pyrite CuS<sub>2</sub>(0 0 1) surface, slab thickness = 8.6 Å by LDA → surface energy σ 0.43 J/m²
ZrTiN<sub>2</sub>(1 1 0) surface [P4/mmm], slab thickness = 4.4 Å by PET-OMat-S (machine-learned potential) → surface energy σ 1.13 J/m²
IrPtGe<sub>2</sub>(1 0 0) surface [Pmn2<sub>1</sub>], slab thickness = 7.3 Å by SCAN (remark: doubtful: it includes the strain energy of another functional's geometry) → surface energy σ 1.77 J/m²
HfWO<sub>4</sub>(1 0 0) surface [Cmmm], slab thickness = 6.8 Å by PBEsol → surface energy σ 0.84 J/m²
TaNbAsP(1 0 0) surface [Imm2], slab thickness = 6.7 Å by optB88-vdW (remark: doubtful: it includes the strain energy of another functional's geometry) → surface energy σ 2.44 J/m²
face-centered cubic Al(1 1 0) surface, slab thickness = 4.3 Å by rSCAN (remark: doubtful: it includes the strain energy of another functional's geometry) → surface energy σ 1.03 J/m² [lab value: Al (Fm-3m): mean surface energy 0.98 J/m² (solid-vapor surface)]
FeCoNi(0 1 0) surface [Imm2], slab thickness = 8.7 Å by LDA → surface energy σ 3.05 J/m²
ferroelectric NaNO<sub>2</sub>(1 0 0) surface, slab thickness = 7.1 Å by PET-OMat-S+D3(BJ) (machine-learned potential) → surface energy σ 0.33 J/m²